DFT results

Crystal, Symmetry, System, Method, Ionization potential [eV]
CsCl2, C2/m, "(010) surface, 9.4 Å film", HSE03, 6.5